DFT results

- Heusler SnNi2Li, r²SCAN geometry: r²SCAN + Boltzmann transport with a constant mean free path (remark: this method missed its lab check; the lattice has imaginary phonons at 295 K in one or more functionals; the bands' parts of the mean Hall coefficient nearly cancel, so unequal scattering could change even its sign) effective carrier density derived from the magnitude of the averaged Hall coefficient at 295 K 62.3 ×10²² cm⁻³, 295 K Hall mobility per nm of MFP 0.137 cm2/V·s
- pašavaite (Pb2Pd3Te2), r2SCAN-optimized geometry with lattice parameters a < c < b: HSE06 + Boltzmann transport with a constant mean free path (remark: the same calculation in r2SCAN missed its lab check) effective carrier density derived from the magnitude of the averaged Hall coefficient at 295 K 1.46 ×10²² cm⁻³, 295 K Hall mobility per nm of MFP 1.21 cm2/V·s
- germanium triphosphide (GeP3) (#166), r²SCAN geometry: PBEsol + Boltzmann transport with a constant mean free path (remark: the same calculation in r2SCAN missed its lab check) effective carrier density derived from the magnitude of the averaged Hall coefficient at 295 K 2.83 ×10²² cm⁻³, 295 K Hall mobility per nm of MFP 1.04 cm2/V·s
- cubic perovskite NbSrO3 (#221), r²SCAN geometry: PBEsol + Boltzmann transport with a constant mean free path (remark: the same calculation in r2SCAN missed its lab check) effective carrier density derived from the magnitude of the averaged Hall coefficient at 295 K 2.02 ×10²² cm⁻³, 295 K Hall mobility per nm of MFP 2.09 cm2/V·s
- Pt3NaO4 (#223), r²SCAN geometry: LAK + Boltzmann transport with a constant mean free path (remark: the same calculation in r2SCAN missed its lab check) effective carrier density derived from the magnitude of the averaged Hall coefficient at 295 K 51.3 ×10²² cm⁻³, 295 K Hall mobility per nm of MFP 0.0536 cm2/V·s
- PbAgLi2 (#216), r²SCAN geometry: LAK + Boltzmann transport with a constant mean free path (remark: the same calculation in r2SCAN missed its lab check) effective carrier density derived from the magnitude of the averaged Hall coefficient at 295 K 2.61 ×10²² cm⁻³, 295 K Hall mobility per nm of MFP 1.86 cm2/V·s
- BeIr5Mg2B2 (#127), r²SCAN geometry: r²SCAN + Boltzmann transport with a constant mean free path (remark: this method missed its lab check; may not be converged; so anisotropic that a polycrystal's value can lie far from the mean) effective carrier density derived from the magnitude of the averaged Hall coefficient at 295 K 2.75 ×10²² cm⁻³, 295 K Hall mobility per nm of MFP 1.86 cm2/V·s
- marcasite-type cobalt diarsenide, r²SCAN meta-GGA geometry, axes labelled b, a, c from longest to shortest: r²SCAN + Boltzmann transport with a constant mean free path (remark: this method missed its lab check; so anisotropic that a polycrystal's value can lie far from the mean) effective carrier density derived from the magnitude of the averaged Hall coefficient at 295 K 14.9 ×10²² cm⁻³, 295 K Hall mobility per nm of MFP 0.181 cm2/V·s
- Bi2Pd2Sr (#11), r2SCAN-relaxed structure, b < a < c: r²SCAN + Boltzmann transport with a constant mean free path (remark: this method missed its lab check; without dispersion, so weakly bound layers or chains may lie too far apart; so anisotropic that a polycrystal's value can lie far from the mean) effective carrier density derived from the magnitude of the averaged Hall coefficient at 295 K 2.92 ×10²² cm⁻³, 295 K Hall mobility per nm of MFP 1.10 cm2/V·s
- Ni2Ge (P63/mmc), r2SCAN structure: r²SCAN + spin-orbit coupling + Boltzmann transport with a constant mean free path (remark: the same calculation in r2SCAN missed its lab check; the lattice has imaginary phonons at 295 K in one or more functionals) effective carrier density derived from the magnitude of the averaged Hall coefficient at 295 K 8.82 ×10²² cm⁻³, 295 K Hall mobility per nm of MFP 0.833 cm2/V·s
- Rh3Se8 (#148), r²SCAN geometry: PBEsol + Boltzmann transport with a constant mean free path (remark: the same calculation in r2SCAN missed its lab check; so anisotropic that a polycrystal's value can lie far from the mean) effective carrier density derived from the magnitude of the averaged Hall coefficient at 295 K 0.413 ×10²² cm⁻³, 295 K Hall mobility per nm of MFP 4.23 cm2/V·s
- In5Hf2 (#127), r²SCAN geometry: LAK + Boltzmann transport with a constant mean free path (remark: the same calculation in r2SCAN missed its lab check; so anisotropic that a polycrystal's value can lie far from the mean) effective carrier density derived from the magnitude of the averaged Hall coefficient at 295 K 0.874 ×10²² cm⁻³, 295 K Hall mobility per nm of MFP 3.28 cm2/V·s
- B20 PtAl (P213), r2SCAN structure: r²SCAN + Boltzmann transport with a constant mean free path (remark: this method missed its lab check) effective carrier density derived from the magnitude of the averaged Hall coefficient at 295 K 0.414 ×10²² cm⁻³, 295 K Hall mobility per nm of MFP 4.04 cm2/V·s
- Pt3Al (Pm-3m), r2SCAN structure: PBEsol + Boltzmann transport with a constant mean free path (remark: the same calculation in r2SCAN missed its lab check; the lattice has imaginary phonons at 295 K in one or more functionals) effective carrier density derived from the magnitude of the averaged Hall coefficient at 295 K 3.22 ×10²² cm⁻³, 295 K Hall mobility per nm of MFP 1.94 cm2/V·s
- AlHf3N (#63), r2SCAN-optimized geometry with lattice parameters a < c < b: PBEsol + Boltzmann transport with a constant mean free path (remark: the same calculation in r2SCAN missed its lab check; so anisotropic that a polycrystal's value can lie far from the mean) effective carrier density derived from the magnitude of the averaged Hall coefficient at 295 K 2.07 ×10²² cm⁻³, 295 K Hall mobility per nm of MFP 1.99 cm2/V·s
- barium (Ba) (#63), r2SCAN-optimized geometry with lattice parameters a < c < b: r²SCAN + spin-orbit coupling + Boltzmann transport with a constant mean free path (remark: the same calculation in r2SCAN missed its lab check; the structure isn't fully relaxed; the lattice has imaginary phonons at 295 K in one or more functionals) effective carrier density derived from the magnitude of the averaged Hall coefficient at 295 K 0.522 ×10²² cm⁻³, 295 K Hall mobility per nm of MFP 3.56 cm2/V·s
- Be17Nb2 (#166), r²SCAN geometry: PBEsol + Boltzmann transport with a constant mean free path (remark: the same calculation in r2SCAN missed its lab check) effective carrier density derived from the magnitude of the averaged Hall coefficient at 295 K 2.06 ×10²² cm⁻³, 295 K Hall mobility per nm of MFP 1.99 cm2/V·s
- Ru2CsAs2 (#139), r²SCAN geometry: r²SCAN + spin-orbit coupling + Boltzmann transport with a constant mean free path (remark: the same calculation in r2SCAN missed its lab check; so anisotropic that a polycrystal's value can lie far from the mean) effective carrier density derived from the magnitude of the averaged Hall coefficient at 295 K 1.33 ×10²² cm⁻³, 295 K Hall mobility per nm of MFP 2.13 cm2/V·s
- PbSc3C (#221), r²SCAN geometry: r²SCAN + spin-orbit coupling + Boltzmann transport with a constant mean free path (remark: the same calculation in r2SCAN missed its lab check) effective carrier density derived from the magnitude of the averaged Hall coefficient at 295 K 1.45 ×10²² cm⁻³, 295 K Hall mobility per nm of MFP 2.12 cm2/V·s
- MgGa2 (Pbam), r2SCAN structure, axes c < a < b: r²SCAN + Boltzmann transport with a constant mean free path (remark: this method missed its lab check; so anisotropic that a polycrystal's value can lie far from the mean) effective carrier density derived from the magnitude of the averaged Hall coefficient at 295 K 2.07 ×10²² cm⁻³, 295 K Hall mobility per nm of MFP 1.67 cm2/V·s
- PtZr6Sb2 (#189), r²SCAN geometry: LAK + Boltzmann transport with a constant mean free path (remark: the same calculation in r2SCAN missed its lab check; so anisotropic that a polycrystal's value can lie far from the mean) effective carrier density derived from the magnitude of the averaged Hall coefficient at 295 K 0.585 ×10²² cm⁻³
- CdTi2 (#139), r²SCAN geometry: r²SCAN + spin-orbit coupling + Boltzmann transport with a constant mean free path (remark: the same calculation in r2SCAN missed its lab check) effective carrier density derived from the magnitude of the averaged Hall coefficient at 295 K 2.04 ×10²² cm⁻³, 295 K Hall mobility per nm of MFP 1.56 cm2/V·s
- CdY2Ge2 (#127), r²SCAN geometry: r²SCAN + spin-orbit coupling + Boltzmann transport with a constant mean free path (remark: the same calculation in r2SCAN missed its lab check) effective carrier density derived from the magnitude of the averaged Hall coefficient at 295 K 1.17 ×10²² cm⁻³, 295 K Hall mobility per nm of MFP 1.73 cm2/V·s
- RuMo2B2 (#58), r²SCAN meta-GGA geometry, axes labelled b, a, c from longest to shortest: HSE06 + Boltzmann transport with a constant mean free path (remark: the same calculation in r2SCAN missed its lab check; the mean Hall coefficient's sign depends on the scattering that is assumed; so anisotropic that a polycrystal's value can lie far from the mean) effective carrier density derived from the magnitude of the averaged Hall coefficient at 295 K 9.39 ×10²² cm⁻³, 295 K Hall mobility per nm of MFP 0.540 cm2/V·s